With MGGAC, we obtain for the point defect Cd_Tl in orthorhombic TlCuHfSe3 (space group Cmcm) (25% Cd-doped) a total spin magnetic moment of the cell of 0.996 μ_B and a largest atomic spin magnetic moment of 0.251 μ_B.
Calculations on tetragonal Ca4Ru4B3C (space group I4mm) with PET-MAD-S 1.6 (machine-learned potential) yield a volume of 19.9 Å³/atom.
Calculations on Tl substituting for Al (12-fold site) in Fe5Al8 (space group I-43m) (1 in 16) with r²SCAN yield an electronic density of states near the Fermi level (within about 0.4 eV) of 0.384 states/eV per atom, a spin polarization near E_F of -32.05 %, a total spin magnetic moment of the cell of 17.16 μ_B and a largest atomic spin magnetic moment of 2.266 μ_B.
With HSE, we obtain for Hf substituting for Ag in hcp Ag (space group P63/mmc) (1 in 36) an electronic density of states near the Fermi level (within about 0.4 eV) of 0.268 states/eV per atom.
Calculations on hexagonal Zr12Al5InN6 (space group P-62m) with HSE yield an electronic density of states near the Fermi level (within about 0.4 eV) of 0.288 states/eV per atom.
With OFR2, we obtain for Sb2ScAlO6 (space group R3m) a reciprocal of the direction-averaged inverse hole effective mass of 1.561 mₑ.
Calculations on the point defect V_Mg^0 (next to 12 Mg) in tetragonal Mg7Al (space group I4/mmm) (aluminum-rich, 40 atoms/cell) with r²SCAN (remark: doubtful) yield a formation energy of 0.81 eV.
With GGA-PBEsol, we obtain for SnGe4Si (space group Cm) a formation enthalpy of 0.04 eV per atom.
Calculations on Nb substituting for Zr in ZrSnSe4 (space group Pmn21) (1 in 4) with rVV10 yield a ΔE_sub of 1.36 eV.
With PBEsol+DMFT, we obtain for hexagonal TaTiPtAl3 (space group P63mc) a calculated energy gap of 0.00 eV.
With r²SCAN, we obtain for the (10-10) surface of Ni2Si (space group P-62m) (16.6 Å film) a work function φ of 4.99 eV. When Ni2Si (Pnma) is measured, the work function is 4.94 eV.
With r2SCAN+SOC, we obtain for monoclinic Ca2PdPtIn (space group C2) an electronic density of states near the Fermi level (within about 0.4 eV) of 0.371 states/eV per atom.